Calculated properties

HISS predicts that the (Se_{As} + V_{As}) complex in zinc blende gallium arsenide [#216] (net spin 1 μB at charge -1 and 0 μB at charge -2, in a metastable form at charge -1) (remark: one charge is never the lowest (negative U); the same atoms are lower as another defect; it has rearranged away from the named sites; other motions may carry the capture; the carrier moves to other atoms on the way, and a lower barrier may exist; such barriers missed their lab check, and real ones can be far lower) has a Marcus capture barrier (hole capture at charge -2) of 0.27 eV.
HSE06 gives the (Pt_{Si} + S_{Si}) complex in diamond cubic silicon [#227] (net spin 1 μB at charge +1 and 2 μB at charge 0) (remark: the spin is unsure; the carrier changes its orbital on the way; such barriers missed their lab check, and real ones can be far lower) a Marcus capture barrier (electron capture at charge +1) of 0.22 eV and a Marcus capture barrier (hole capture at charge 0) of 0.67 eV.
r2SCAN predicts that the (Mg_{Si} + Si_{C}) complex in 4H-silicon carbide (on the quasi-cubic site of C and the quasi-cubic site of Si, net spin 2 μB at charge +2 and 1 μB at charge +1, in a metastable form at charge +1) (remark: one charge is never the lowest (negative U); it has rearranged away from the named sites; such barriers missed their lab check, and real ones can be far lower) has a Marcus capture barrier (electron capture at charge +2) of 0.29 eV, a classical capture barrier from the configuration-coordinate curves (hole capture at charge +1) of 1.19 eV and a Marcus capture barrier (hole capture at charge +1) of 1.28 eV.
HSE06 predicts that a Cl_{O} center in monoclinic zirconia (on the O site with 3 Zr neighbours at a mean 2.09 Å, net spin 1 μB at charge +2 and 0 μB at charge +1) (remark: one charge is never the lowest (negative U); from an extrapolated curve; such barriers missed their lab check, and real ones can be far lower) has a Marcus capture barrier (electron capture at charge +2) of 2.44 eV.
HISS predicts that the (C_{O} + K_{i}) complex in α-quartz silica (net spin 2 μB at charge +1 and 1 μB at charge 0, in a metastable form at charge +1) (remark: a lower electronic state was found; one vibration describes it poorly; such barriers missed their lab check, and real ones can be far lower) has a Marcus capture barrier (electron capture at charge +1) of 2.13 eV and a Marcus capture barrier (hole capture at charge 0) of 0.13 eV.
HSE06 predicts that the (Li_{Ga} + Sc_{Ga}) complex in wurtzite gallium nitride (net spin 2 μB at charge 0 and 1 μB at charge -1) (remark: the spin is unsure; the carrier changes its orbital on the way; from an extrapolated curve; such barriers missed their lab check, and real ones can be far lower) has a Marcus capture barrier (electron capture at charge 0) of 1.74 eV, a classical capture barrier from the configuration-coordinate curves (hole capture at charge -1) of 0.01 eV and a Marcus capture barrier (hole capture at charge -1) of 0.00 eV.
r2SCAN predicts that a C_{O} center in o-hafnium oxide [#29] (on the O site with 4 Hf neighbours at a mean 2.18 Å, net spin 0 μB at charge +4 and 1 μB at charge +3, in a metastable form at charge +4) (remark: it has rearranged away from the named sites; such barriers missed their lab check, and real ones can be far lower) has a Marcus capture barrier (electron capture at charge +4) of 0.68 eV, a classical capture barrier from the configuration-coordinate curves (hole capture at charge +3) of 0.01 eV and a Marcus capture barrier (hole capture at charge +3) of 0.01 eV.
HISS gives an Os_{Mg} center in magnesium oxide (MgO) [#225] (net spin 0 μB at charge 0 and 1 μB at charge -1) (remark: from an extrapolated curve; such barriers missed their lab check, and real ones can be far lower) a Marcus capture barrier (electron capture at charge 0) of 0.26 eV.
r2SCAN predicts that an Ag_{Si} center in zinc blende SiGe (an ordered alloy, net spin 2 μB at charge +1 and 1 μB at charge 0) (remark: the spin is unsure; other motions may carry the capture; such barriers missed their lab check, and real ones can be far lower) has a Marcus capture barrier (electron capture at charge +1) of 2.25 eV.
r2SCAN predicts that the (Hf_{Al} + V_{N}) complex in wurtzite aluminum nitride [#186] (net spin 0 μB at charge +2 and 1 μB at charge +1) (remark: the pair isn't bound at some charges; such barriers missed their lab check, and real ones can be far lower) has a Marcus capture barrier (electron capture at charge +2) of 1.34 eV, a classical capture barrier from the configuration-coordinate curves (hole capture at charge +1) of 0.96 eV and a Marcus capture barrier (hole capture at charge +1) of 0.83 eV.
HSE06 gives a Cl_{C} center in cubic diamond (carbon) (net spin 2 μB at charge +1 and 3 μB at charge 0) (remark: the spin is unsure; the carrier changes its orbital on the way; such barriers missed their lab check, and real ones can be far lower) a Marcus capture barrier (electron capture at charge +1) of 1.07 eV and a Marcus capture barrier (hole capture at charge 0) of 1.16 eV.
HISS gives the (N_{O} + H_{i}) complex in monoclinic gallium oxide (on the O site with 3 Ga neighbours at a mean 1.87 Å, net spin 0 μB at charge +2 and 1 μB at charge +1, in a metastable form at charge +1) (remark: a lower electronic state was found; one charge is never the lowest (negative U); the pair isn't bound at some charges; from an extrapolated curve; such barriers missed their lab check, and real ones can be far lower) a Marcus capture barrier (electron capture at charge +2) of 0.00 eV.